orthorhombic ZnCrAlS4 (Imma) was studied in LDA, where its maximum atom-resolved spin moment equals 2.818 μB.
tetragonal Cs2NaFeBr6 (I4/mmm) was studied in AM05+U (remark: not the ground state), where its maximum atom-resolved spin moment equals 4.111 μB.